With PBEsol, we obtain for Ti3BN (space group Cmcm) a theoretical density of 4.96 g/cm3, a formation energy ΔEcp relative to the most competing phases of 70 meV atom⁻¹ and a density of states at the Fermi level of 0.75 per eV per atom.
Calculations on CuTaSe2 (space group Pnnm) with r2SCAN+rVV10 yield a V/N of 18.4 Å³ per atom.